Computed values

formula  case  theory  remark  non-dissociative adsorption energy (negative if bound) [eV]
clean (0001) surface of ruthenium  tetrakis(dimethylamido)hafnium adsorbed on a full inhibitor layer of 1,3-diisopropylimidazol-2-ylidene (bound by IiPr → C9H15N2* + ½ H2; 1.9 per nm²), 1.57 nm² cell  r²SCAN+rVV10  not checked against measurements  -0.77